Q: What does PBEsol give for rhombohedral Zn$_{2}$Pb$_{2}$CdSe$_{5}$ in R3m?
A: The mean atomic volume is 28.9 Å^3/atom.